Simulation summary

electron-impact ion-pair formation from gas-phase InH2 giving InH⁺ and H⁻
functional: ωB97M-V//ωB97X-D3(BJ)
remark: not checked against measurements
thermochemical threshold energy at 0 K: 8.71 eV

disordered RuO2 layer on Ru(0001), with 3.8 OH per nm² (a model of ruthenium's native oxide) versus amorphous HfO2 with 6.7 OH per nm², initial uptake of tetrakis(dimethylamido)hafnium after the inhibitor (dimethylamino)trimethylsilane (100 Pa; a full layer wherever it stays), precursor at 10 Pa
functional: transition-state theory on rev-vdW-DF2//r²SCAN+rVV10 (no better than guessing on published processes)
remark: this method missed its lab check on sticking probabilities; first steps on ideal surfaces, not a film's selectivity; one patch of a glass that a learned potential made; the limits are for a further step that takes 1 s or no time; this approach missed its lab check on selectivity; uptake on HfO2 is rough; uptake on oxidised Ru is rough
lower limit of log10 of the uptake rate on oxidised Ru over that on HfO2 (150 °C): -11.0
lower limit of log10 of the uptake rate on oxidised Ru over that on HfO2 (250 °C): -8.5
upper limit of log10 of the uptake rate on oxidised Ru over that on HfO2 (150 °C): 2.0
upper limit of log10 of the uptake rate on oxidised Ru over that on HfO2 (250 °C): 1.9

α-Al2O3 (R-3c), C on O's site, charge +1, spin 1/2, about C1 symmetry, nucleus: O with 1 C at 1.56 Å and 3 Al at 1.86 to 2.06 Å, 1.56 Å from the atom with the most spin
functional: PBEsol on HSE06 geometries
remark: this charge is never the stable one
isotropic ¹⁷O hyperfine coupling a: -0.38 MHz
axial ¹⁷O hyperfine coupling b (A∥ = a + 2b): -6.51 MHz
quadrupole coupling eQVzz/h of ¹⁷O: -8.13 MHz
net spin on the atom (in its Voronoi cell): 0.029 electrons

isolated Ir adatom at an Cu-alloyed B-type step edge on Ir(111) (Cu in alternate edge sites)
functional: transition-state theory on r²SCAN+rVV10
remark: this method missed its lab check on barriers; the adatom is metastable, as it's lower once it enters or rearranges the surface; the added element's arrangement is assumed; the prefactor is assumed, and may be tenfold off
rate per path of descending the step by exchange (25 °C): 3200 s⁻¹
rate per path of descending the step by exchange (100 °C): 190000 s⁻¹
rate per path of descending the step by exchange (250 °C): 2.1e+07 s⁻¹
rate per path of descending the step by exchange (400 °C): 2.8e+08 s⁻¹

Ag in place of one Ru atom 0.8 Å below the stepped Ru(10-15) surface
functional: rev-vdW-DF2
height of Ag above the clean surface's top atoms: -0.30 Å
displacement of Ag from the lattice site: 0.51 Å
distance from Ag to the nearest Ru: 2.76 Å
Bader charge of Ag: -0.12 e
largest displacement of a host atom: 0.08 Å

diamond cubic Si (Fd-3m), Au on Si's site next to N on Si's site, charge -1, spin 1/2, about Cs symmetry, nucleus: Si with 3 Si at 2.31 to 2.35 Å and 1 Au at 2.38 Å, 2.38 Å from the atom with the most spin, mean of 2 alike
functional: PBEsol on HSE06 geometries
net spin on the atom (in its Voronoi cell): 0.143 electrons

OH on an initially clean (100) surface of MgO, coverage 0.71 per nm², intact
functional: rev-vdW-DF2//r²SCAN+rVV10
remark: not checked against measurements
adsorption energy (negative if bound): -1.30 eV

bare NiSi(010), in the setting Pnma, whose b is the shortest axis, surface Ni atom (bonded to 3 Si, and to N of the adsorbate; 0.2 Å above the adsorbate-free surface's top heavy atom) beside reacted NF3 (split into N (on Ni and Si) and 3 × F (on Si)), coverage 0.89 per nm²
functional: RPBE ΔSCF on r²SCAN+rVV10 geometries
remark: its lab check passed, but had no case like this; the thin slab distorts; the surface is metastable, as it has a lower form; other products may be lower
core-level Ni 2p3/2 binding-energy shift (relative to the substrate's own line): -1.10 eV

B-O5Ta2 (C2/c, #15), As_i defect
functional: DFT-r2SCAN
Bader charge of the As atom (defect charge +5): 2.90 e
Bader charge of the As atom (defect charge +3): 1.83 e
Bader charge of the As atom (defect charge -1): 0.17 e

La on Hf's site in a stack of amorphous HfO2 between W(110) electrodes with 6.2 more O per nm², 2.7 Å from the electrode's outer plane at interface 1, at a site bonded to 7 O, 8.8×10¹³ per cm²
functional: LAK
remark: one site in one model; includes a wider rearrangement of the stack; not checked against measurements
formation energy at the electrode's Fermi level (against double hcp La and hcp Hf): 0.21 eV

methylated silica glass (SiCOH) with three Si atoms for every two methyl groups (simulation cell Si27C18O45H54), reaction Si-O + H2O → Si-OH + H-O of one molecule with one Si-O bond, at one 1.61 Å bond picked as typical, with the attacked Si bonded to 4 O, and the leaving O to 2 Si at an angle of 145° to the bond, at the transition state
functional: r²SCAN+rVV10
remark: the glass is a bond-switching model
Bader charge of the attacked Si: 3.27 e
Bader charge of the leaving O: -1.55 e
Bader charge of the molecule's O: -1.37 e
Bader charge of the transferred H: 0.67 e

a-In2O3 with interstitial F, charge -1, as a fluoride ion, with F bonded to In at 2.22 Å, In at 2.24 Å
functional: DFT-r2SCAN
remark: a learned potential made the glass
highest harmonic wavenumber of the defect's atoms, with the host held: 353 cm-1
Bader charge of that F: -0.82 e